Simulation summary

Task: estimate the DFT-PBEsol result for the band of the bend of OH bonded to Si (the 2nd highest in wavenumber of 3 such; 2 modes per cell) at the reacting site before the step O-H* + O-MoOCl3* → (O)2MoOCl2* + HCl (earlier: MoOCl4 binds at O-H and loses Cl as HCl) on SiO$_{2}$ (amorphous, surface OH: 4.1 nm⁻²) (1.5 nm² surface cell) (remark: not checked against measurements; one small patch, and a learned potential made the glass; rough, from few k-points).
Answer: infrared intensity (per cell, summed over both in-plane directions) 600 km/mol

Q: What does r2SCAN+rVV10 give for the band of the scissor of NH2 bonded to Hf and Si (mixed with the scissor of NH2 bonded to Si; one mode per cell) at the reacting site after the step N-H* + HfCl4 → N-HfCl3* + HCl on (10$\bar{1}$0)-oriented β-Si$_{3}$N$_{4}$ with 4.5 NH$_{2}$ and 4.5 NH surface species per nm² (1.3 nm² surface cell) (remark: not checked against measurements; the product may have lower forms)?
A: The infrared intensity (per cell, field normal to the surface) is 21 km/mol.